| Crystal | Symmetry | Case | Method | Remark | E$_{surf}$ [J/m2] |
|---|---|---|---|---|---|
| hexagonal molybdenum phosphide | - | (11-20) face, slab thickness = 11.2 Å | vdW-DF-C09 | doubtful: it includes the strain energy of another functional's geometry | 2.97 |
| rocksalt calcium selenide | - | (1 1 0) face, slab thickness = 4.2 Å | revTPSS | - | 0.71 |
| AlCu | Pmmn | (001) surface, 5.2 Å film | EAM (force field) | - | 1.20 |
| In$_{2}$NP | P3m1, No. 156 | (11-20) face, slab thickness = 5.7 Å | PET-OMat-S (machine-learned potential) | - | 0.55 |